First-principles data

## WTa₂Al₈ (space group C2/m), -3% uniaxial strain along [001]
HSE06 results
electronic density of states near the Fermi level (within about 0.4 eV): 0.264 states/eV per atom

## C₅H₅NO₃S (space group P2₁/c), at 6 GPa
r²SCAN+rVV10 results
calculated bandgap: 3.10 eV